Calculated properties

1. amorphous InGaZnO₄ quenched at 3 K/ps, Zn atom (with a share of the trapped electrons; neighbours O at 2.06 and 2.08 Å; nearest metal Zn at 2.53 Å; 1.34 Å from the defect) at an O vacancy with one H 3.4 Å away (charge -1; as H on metal; the missing O was bonded to 2 Ga and 2 Zn; the metals nearest to the vacant site are Zn at 1.3 Å, Zn at 1.6 Å, Ga at 2.3 Å, In at 2.8 Å and Ga at 3.2 Å): r²SCAN ΔSCF (remark: not checked against measurements; a learned potential made the glass; it may ionize in a larger cell; metals trap two of the electrons, and in HSE06 such forms are almost never as stable as charge +1; without the cell's charged background, about 0.2 eV higher per unit of positive charge) Zn 2p binding energy relative to the average for zinc in the defect-free film 0.01 eV
2. amorphous 1:1:4 indium-gallium-zinc oxide, Zn atom (neighbours O at 1.85, 1.86 and 2.01 Å; nearest metal Zn at 2.86 Å; 2.15 Å from the defect) at an O vacancy (charge +2; the missing O was bonded to 1 In and 3 Zn; nearest metals Zn at 1.8 Å, Zn at 2.0 Å, Zn at 2.2 Å, In at 2.4 Å and Ga at 3.5 Å): HSE06 ΔSCF on r²SCAN geometries (remark: not checked against measurements; a learned potential made the glass; without the cell's charged background, about 0.2 eV higher per unit of positive charge) Zn 2p binding energy relative to the average for zinc in the defect-free film 0.68 eV
3. amorphous 1:1:2 indium-gallium-zinc oxide, Zn atom (neighbours O at 1.92, 1.95, 2.02 and 2.17 Å; nearest metal Ga at 2.75 Å; 2.46 Å from the defect) at interstitial H (charge +1; as a hydroxyl; nearest metals Zn at 2.5 Å, Zn at 2.5 Å, In at 2.7 Å, In at 2.7 Å and In at 2.7 Å): LAK ΔSCF on r²SCAN geometries (remark: not checked against measurements; a learned potential made the glass; includes a lasting rearrangement of the glass; without the cell's charged background, about 0.2 eV higher per unit of positive charge) Zn 2p binding energy relative to the average for zinc in the defect-free film 0.00 eV
4. amorphous indium-zinc oxide (1:5 In:Zn), Zn atom (neighbours O at 1.96, 1.97 and 1.97 Å; H at 1.63 Å; nearest metal Zn at 2.86 Å; 1.63 Å from the defect) at interstitial H (charge -1; as H on metal; nearest metals Zn at 1.6 Å, In at 1.9 Å, Zn at 2.2 Å, Zn at 3.1 Å and In at 3.2 Å): HSE06 ΔSCF on r²SCAN geometries (remark: not checked against measurements; a learned potential made the glass; usually not the lowest form at this charge; includes a lasting rearrangement of the glass; without the cell's charged background, about 0.2 eV higher per unit of positive charge) Zn 2p binding energy relative to the average for zinc in the defect-free film 0.40 eV